First-principles data

Within ωB97M-V on a saddle from the learned potential OrbMol-v2, the gas-phase oxidative addition NiCl2 + NH3 → NiH(NH2)Cl2 (remark: not checked against measurements; DFT didn't confirm this saddle) is found to have a transition-state electronic energy relative to the separated reactants (triplet path) of 243.6 kJ/mol.

An O atom (of a hydroxyl; neighbours In at 2.08 Å (which has 6 O), In at 2.16 Å (5 O); H at 0.981 Å; 0.98 Å from the defect) at interstitial H (charge -1; as a hydroxyl; nearest metals Ga at 2.4 Å, Ga at 2.4 Å, In at 2.6 Å, In at 2.7 Å and In at 2.9 Å) in melt-quenched amorphous InGaZnO<sub>4</sub> (quench rate 3 K/ps) was studied in HSE06 ΔSCF on r²SCAN geometries (remark: a learned potential made the glass; metals trap two of the electrons, and in HSE06 such forms are almost never as stable as charge +1; without the cell's charged background, about 0.2 eV higher per unit of positive charge), where its ΔBE(O 1s) relative to the O mean in the defect-free film equals 0.84 eV.

A full inhibitor layer of pentanenitrile (bound by BuCN + H* → C5H10N*) on amorphous HfO<sub>2</sub> surface with an OH density of 6.7 nm⁻² (supercell area 1.19 nm², surface density 3.3 molecules per nm²) was studied in HSE06-D3(BJ)//r²SCAN+rVV10 (remark: r2SCAN+rVV10 missed its lab check on layers' densities and losses; one patch of a glass that a learned potential made; this layer may not form), where its average energy change of the reaction per molecule equals -1.48 eV and its reaction energy of re-inserting the least stable molecule into the layer equals -1.45 eV.

Within r2SCAN, a Zn atom (bonded to 4 O; 3.65 Å from the defect) at an O vacancy holding two H (charge 0; as two H on metals; the missing O was bonded to 1 In, 1 Ga and 1 Zn; nearest metals Zn at 1.5 Å, Ga at 2.0 Å, In at 2.2 Å, Ga at 2.8 Å and Zn at 3.7 Å) in amorphous In-Ga-Zn oxide (In:Ga:Zn = 2:1:1) (remark: such values missed their lab check; a learned potential made the glass) is found to have a ⁶⁷Zn quadrupole coupling constant (C_Q) of -37.1 MHz and an asymmetry parameter of the nuclear quadrupole interaction of 0.57.